Calculated properties

| crystal | symmetry | system | functional | remark | result |
|---|---|---|---|---|---|
| dissociation of adsorbed BH3 into adsorbed BH2 and H on B-precovered Mo(110) (23.2 B atoms per nm²) | - | simulation cell of 1.12 nm² in the surface plane | optB88-vdW//rev-vdW-DF2 | the same calculation in rev-vdW-DF2 missed its lab check on clean surfaces' barriers; an adsorbed state may be short-lived | reverse activation barrier from the separately adsorbed products 0.47 eV |
| gas-phase reaction SiCl3(OiPr) → SiCl2(OiPr) + Cl | - | - | PBE0-D3(BJ) | - | enthalpy of bond dissociation at 298 K 457.9 kJ/mol; reaction entropy at 298 K and 1 bar 149 J/(mol K) |
| one W adatom on F/TiN(111) (θ_F = 1 ML, F on the sites of the next N layer) | - | unreacted adsorbed state | RPBE | the same calculation in r2SCAN+rVV10 missed its lab check; rests on an intact structure that is metastable against reacting with the surface; an idealized termination | energy gain on adsorption of an isolated atom, E(slab) + E(free atom) − E(adatom/slab) 0.03 eV |
| Pt on Zn(0001) in pseudomorphic registry | - | 1-monolayer film | r2SCAN+rVV10 | - | electron work function 5.43 eV; shortest adlayer–Zn(substrate) interatomic distance, first adlayer 2.67 Å; net atomic charge from Bader analysis, per first-layer atom -0.27 e; magnitude of the Hirshfeld spin moment per top-layer atom 0.00 Bohr magnetons; ε_d − E_F (top layer) -3.07 eV |
| Al(C2H5)3Cl(ads) → Al(C2H5)3(ads) + Cl(ads) on IrAl(110) with mixed Al/Ir termination | - | - | harmonic transition-state theory on RPBE//rev-vdW-DF2 | a bond is so stretched that an adsorbate may be little more than its pieces | log10 of the rate constant of the forward reaction in s⁻¹ at 200 °C 10.0; log10 of the rate constant of the forward reaction in s⁻¹ at 300 °C 10.4; log10 of the rate constant of the forward reaction in s⁻¹ at 400 °C 10.7; common logarithm of the rate constant of the back reaction in s⁻¹ per site, at 300 °C and unit coverages 4.1 |
| wet-etch step in which HF in water breaks the Si-O bond of the SiO2 cluster model Si(OSiH3)2Cl-OSiH3 | - | associative pathway, 3 additional explicit waters, etchant concentration 1 mol/L | ωB97M-V/SMD//B3LYP-D4 | this method missed its lab check; the change with temperature is unreliable | ΔG‡(80 °C, largest rise from reactants or any earlier minimum) 64.4 kJ/mol; log10(k_Eyring/s⁻¹) per bond at 80 °C with 1 mol/L etchant 3.3 |
| β-Si3N4 | - | yttrium-on-silicon substitution, charge -2, spin 1/2, about Cs symmetry, nucleus: N with 3 Si at 1.71 to 1.76 Å, 3.25 Å from the atom with the most spin | DD-PBE0 on HSE06 geometries | this charge is never the stable one | isotropic ¹⁴N hfcc 49.7 MHz; axial part b of the ¹⁴N hyperfine interaction (A∥ = a_iso + 2b) 2.05 MHz; ¹⁴N quadrupole coupling constant e²qQ/h -1.96 MHz; atomic spin population (Voronoi partitioning) 0.078 electrons |
| Ru(0001) with 1 ML of H in fcc sites | - | surface Ru atom (bonded to 2 H and 9 Ru, and to O of the adsorbate; level with the adsorbate-free surface's top heavy atom; one of 3 alike) beside reacted atomic O (turned into OH (with H from the slab, on Ru)), coverage 0.99 × 10¹⁴ cm⁻² | r2SCAN on r2SCAN+rVV10 geometries | other products may be lower | Ru Bader charge (ground state) 0.29 e; net Bader charge of the core-ionized ruthenium atom, core-hole charge included -0.03 e |
| freestanding Hf0.5Zr0.5O2 membrane with (101) faces and 6 cation layers, derived from the tetragonal P42/nmc polymorph | - | indexed on a 3.6 × 3.6 × 5.2 Å cell, Hf and Zr in alternate planes, bare, doped with 2 La for Hf and 1 O vacancy per 45 Å² cell, dopants in the outermost cation layer | one-shot HSE06 on r2SCAN+rVV10 orbitals and geometries | not checked against measurements; the doped film is only metastable | solution energy (hexagonal La2O3 consumed, monoclinic HfO2 formed) -1.194 eV per La |
| amorphous phase of In-Ga-Zn-O with 1:3:2 cation stoichiometry | - | Zn atom (bonded to 4 O; 2.23 Å from the defect) at interstitial H (charge -1; as a hydroxyl; nearest metals Zn at 2.2 Å, Ga at 2.5 Å, Ga at 2.7 Å, In at 2.8 Å and Ga at 3.0 Å) | DFT (r2SCAN) | not checked against measurements; a learned potential made the glass; it may ionize in a larger cell; metals trap two of the electrons, and in HSE06 such forms are almost never as stable as charge +1; includes a lasting rearrangement of the glass; without the cell's charged background, about 0.2 eV higher per unit of positive charge; with the core hole its sign may differ | Zn 1s binding energy shift without final-state effects, relative to the Zn average in the defect-free film 0.06 eV; initial-state ΔBE(Zn 1s) vs. the same atom without the defect 0.33 eV |
| the reaction Al(CH3CH(CH2)CH3)2I* → Al(CH3CH(CH2)CH3)I* + CH3CH(CH2)CH3* on Al-terminated θ-CuAl2(001) | - | - | harmonic transition-state theory on RPBE//rev-vdW-DF2 | an earlier saddle may be higher; no saddle was found on the path | log10 of the rate constant of the forward reaction in s⁻¹ at 200 °C 11.0; log10 of the rate constant of the forward reaction in s⁻¹ at 300 °C 11.5; log10 of the rate constant of the forward reaction in s⁻¹ at 400 °C 11.8; common logarithm of the rate constant of the back reaction in s⁻¹ per site, at 300 °C and unit coverages 7.5; log₁₀ of the surface reaction probability per collision from the gas phase at 300 °C -5.2 |
| gas-phase dissociative electron attachment e⁻ + Ir(Me-amd)(C2H4)2 → Ir(C2H4)2 + Me-amd⁻ | - | Me-amd: N,N'-dimethylacetamidinato | ωB97M-V//ωB97X-D3(BJ) | not checked against measurements | thermodynamic threshold (T = 0 K) 1.73 eV |
| rutile SnO2 | P42/mnm | Ga on Sn's site, charge 0, spin 1/2, about C2v symmetry, nucleus: Sn with 6 O at 2.05 to 2.08 Å, 4.19 Å from the atom with the most spin, mean of 4 alike | hybrid DFT (HSE06) | - | atomic spin population (Voronoi partitioning) 0.000 electrons |
| fcc Al(111)/NaCl-type TiN(001) (4 atomic layers)/fcc Al(111) stack | - | stacked bottom to top, 12:10:12 surface unit cells, max. strain 3.7%, parallel close-packed directions, aligned electrodes | RPBE | the same calculation in r2SCAN missed its lab check; an idealized interface | interfacial adhesion energy of the top Al on TiN 0.61 J/m² |
| reaction IrH(PF3)4(g) + 2 SiH2I2(g) → IrSi(s) + SiI4(g) + 4 PF3(g) + 5/2 H2(g) | - | - | optB88-vdW//rev-vdW-DF2 | this method missed its lab check, putting depositions too far uphill | ZPE-uncorrected reaction energy (electronic energies only) 0.58 eV; free energy change of the reaction at 200 °C, 1 bar of each gas -2.68 eV; free energy change of the reaction at 300 °C, 1 bar of each gas -3.28 eV; free energy change of the reaction at 400 °C, 1 bar of each gas -3.88 eV |
| an isolated pair of neutral N and Mg atoms | - | lowest electronic state found, relative to the separate atoms | scalar-relativistic Hartree-Fock | not checked against measurements | interaction potential at an internuclear distance of 0.07 Å 10911.7 eV; interaction potential at an internuclear distance of 0.1 Å 6483.3 eV; interaction potential at an internuclear distance of 0.125 Å 4551.2 eV; interaction potential at an internuclear distance of 0.15 Å 3358.2 eV; interaction potential at an internuclear distance of 0.2 Å 2037.8 eV; interaction potential at an internuclear distance of 0.25 Å 1345.4 eV |